Simulation summary

Crystal & Case & Functional & Remark & ¹⁷O quadrupolar coupling constant C_Q [MHz] \\
\hline
non-crystalline InGaZnO4 & O atom (bonded to 4 Zn; 2.58 Å from the defect) at an O vacancy holding one H (charge +1; as H on metal; the missing O was bonded to 1 Ga and 2 Zn; nearest metals Zn at 1.9 Å, Zn at 2.1 Å, Ga at 2.1 Å, Zn at 2.8 Å and In at 3.3 Å) & HSE06 on r2SCAN geometries & such values missed their lab check; a learned potential made the glass; includes a lasting rearrangement of the glass & -1.96 \\
amorphous In-Ga-Zn oxide (In:Ga:Zn = 3:1:2) & O atom (bonded to 1 In and 2 Ga at 1.86 to 2.11 Å), defect-free, quenched sample 1 & r2SCAN with semicore states & such values missed their lab check; a learned potential made the glass & 5.40 \\